{"formula": "trigonal tungsten vanadium nitride (WVN₂)", "sg": "P3̄m1", "xc": "SevenNet-0 (machine-learned potential)", "second-order elastic constant C44 [GPa]": 119.0}
{"formula": "monoclinic intermetallic Ta₅Nb", "sg": "P2/m", "case": "+1.2% [001] uniaxial strain", "xc": "revPBE", "density of states at the Fermi level [states/eV per atom]": 1.250}
{"formula": "trigonal ordered Ge₀.₂₅Si₀.₇₅O₂", "sg": "P3m1", "xc": "DFT-PBE", "electron effective mass [m_e]": 0.65}
{"formula": "Ti3PtSi4", "sg": "Pm", "case": "+2% uniaxial strain along [001]", "xc": "DFT-PBEsol", "density of states N(E) averaged over approximately EF ± 0.2 eV [states/eV per atom]": 0.626}